{"formula": "HCOOH adsorbed on Mo(321) precovered with 9.0 CO per nm²", "case": "1.11 nm² cell", "xc": "rev-vdW-DF2", "remark": "the surface itself rearranges; the layer has a lower arrangement that the search missed; the search may have missed a lower arrangement of the layer", "d_min(O–Mo), adsorbate O to surface Mo [angstrom]": 2.14, "maximum O–C bond distance in the adsorbate [angstrom]": 1.28, "internal C-H bond length of the adsorbate [angstrom]": 1.10, "internal O-H bond length of the adsorbate [angstrom]": 1.05}